Computed values

- Ru(0001), with a quarter layer of O in hcp hollows (2×2), intact adsorbed C2H2, coverage 0.99 per nm²: r2SCAN on r2SCAN+rVV10 geometries work function (WF) of the surface with the adsorbed species 4.91 eV
- bare, distorted (100) surface of cubic TaN, reacted SiH3Cl (split into SiH2 (on N and Ta), H (on Ta) and Cl (on Ta)), coverage = 0.65/nm2: r2SCAN on r2SCAN+rVV10 geometries (remark: the thin slab distorts; the surface is metastable, as it has a lower form; other products may be lower) work function (WF) of the surface with the adsorbed species 4.02 eV
- bare Pd(111) slab, intact adsorbed hexafluoroacetylacetone (enol), coverage = 0.95/nm2: r2SCAN on r2SCAN+rVV10 geometries work function (WF) of the surface with the adsorbed species 5.47 eV
- clean NiSi(010) (Pnma setting, b the shortest axis), intact adsorbed MeNH2, coverage = 0.89/nm2: r2SCAN on r2SCAN+rVV10 geometries (remark: the thin slab distorts; the surface is metastable, as it has a lower form) work function (WF) of the surface with the adsorbed species 3.83 eV
- bare Al(111) slab, adsorbed product of the step WF6 → WF5* + F*, coverage = 0.91/nm2: r2SCAN on r2SCAN+rVV10 geometries (remark: the product may have lower forms) work function (WF) of the surface with the adsorbed species 5.57 eV
- bare Cu(111), adsorbed product of the step AlMe3 → AlMe2* + Me*, coverage 1.14 per nm²: r2SCAN on r2SCAN+rVV10 geometries (remark: the product may have lower forms) work function (WF) of the surface with the adsorbed species 4.46 eV
- bare W(110), reacted SOCl2 (split into S (on W), O (on W) and 2 × Cl (on W)), coverage 0.88 per nm²: r2SCAN on r2SCAN+rVV10 geometries (remark: other products may be lower) work function (WF) of the surface with the adsorbed species 4.67 eV
- bare Pt(111) slab, adsorbed product of the step SiMe3* → SiMe2* + Me* (earlier: SiMe3(NMe2) dissociates at its bond to NMe2), coverage = 0.94/nm2: r2SCAN on r2SCAN+rVV10 geometries (remark: the program warned about the relaxation's electronic state; the product may have lower forms) work function (WF) of the surface with the adsorbed species 4.28 eV